Calculations on S on As's site next to a vacancy of Ga in zinc-blende GaAs [F-43m] (charge -1, spin 1/2, about Cs symmetry, nucleus: Ga with 4 As at 2.44 to 2.47 Å, 2.44 Å from the atom with the most spin, mean of 2 alike) with DD-PBE0 on HSE06 geometries (remark: the isotropic part lacks core polarization) yield an A$_{iso}$(⁶⁹Ga) of -22.5 MHz and a b(⁶⁹Ga) (axial hf term, A∥ = a + 2b) of 1.87 MHz.
With PBEsol on HSE06 geometries, we obtain for Rh in an interstitial position in GaN (gallium mononitride) (charge +1, spin 1, about C3v symmetry, nucleus: Ga with 4 N at 1.94 to 1.96 Å, 3.95 Å from the atom with the most spin, mean of 3 alike) (remark: the isotropic part lacks core polarization) an A$_{iso}$(⁶⁹Ga) of 30.7 MHz and a b(⁶⁹Ga) (axial hf term, A∥ = a + 2b) of 2.72 MHz.
Calculations on Tc replacing Ga in β-gallium sesquioxide (charge +3, spin 1/2, on the Ga site with 4 O at a mean 1.84 Å, about Cs symmetry, nucleus: Ga with 4 O at 1.81 to 1.97 Å, 3.16 Å from the atom with the most spin, mean of 2 alike) with PBEsol on HSE06 geometries (remark: the isotropic part lacks core polarization) yield an A$_{iso}$(⁶⁹Ga) of 54.8 MHz and a b(⁶⁹Ga) (axial hf term, A∥ = a + 2b) of 5.02 MHz.